Formula; System; Method; Remark; Water coverage [H2O per nm²]
(-111) surface of m-phase (P21/c) HfO2; with water at a chemical potential of -1.5 eV from a free molecule's energy at 0 K, lowest termination found; r2SCAN+rVV10; not checked against measurements; 2.3